First-principles data

SevenNet-l3i5 (machine-learned potential) gives GeN8Si2Sn3 [#5] a bulk modulus of 150 GPa.
r²SCAN gives CGe3 [#187] a lowest zone-centre optic mode frequency (negative when imaginary) of 57.25 cm-1.
r²SCAN predicts that FeNiO2 [#12] has a largest local spin magnetic moment μ_spin of 3.491 μ_B.
GGA-PBEsol predicts that 1T-palladium ditelluride (remark: without LO-TO splitting) has a maximum zone-center phonon frequency (no LO-TO splitting) of 185 cm-1.
GGA-PBE gives CdMg2Pb [#25] (-3% biaxial strain in the (100) plane, other dimensions held) a mean distance to the closest neighbouring atom of 3.070 Å, a shortest Cd nearest-neighbour distance of 3.040 Å and a largest Cd–ligand distance in the first coordination shell of 3.373 Å.
DFT-LDA gives MoNSiW [#25] (+2% uniaxial strain along [010]) a density of states within about 0.2 eV of the Fermi energy of 0.404 states/eV per atom and an average vF of 3.815 10⁵ m/s.
GFN1-xTB (tight binding) predicts that ordered In0.5Ga0.5P [#156] (+4.5% biaxial strain in the (0001) plane) has a strain energy per atom of 38.43 meV per atom and a direction-averaged in-plane stress σip (positive for tension) of 5.300 GPa.
DFT-LDA predicts that hexagonal lanthanum oxide [#164] has a calculated minimum direct band gap of 3.811 eV. In the lab, La2O3 (C-form, Ia-3) shows an optical gap of 5.6 eV (film, onset of strong absorption, UV absorption edge).
GW (G₀W₀@PBE) gives wurtzite AlAs [P63mc] (-3.6% uniaxial strain along [11-20]) a calculated E_gap of 1.97 eV. In the lab, unstrained AlAs (cubic, F-43m) shows a band gap of 2.16 eV (indirect).
GGA-PBEsol predicts that ordered Cd0.5Hg0.5S [#8] has a mean distance between the sulfur site and the 4 closest atoms of 2.533 Å.
MACE-MPA-0+D3(BJ) (machine-learned potential) predicts that Al2LaO6Y [#155] has a cell volume per atom of 10.6 Å³ per atom.
GGA-PBE predicts that ordered K2Te0.75Se0.25 [#221] has a GH of 7.12 GPa, an E_Hill of 18.20 GPa, a C11 of 24.05 GPa, a C12 of 8.44 GPa and a C44 of 6.70 GPa.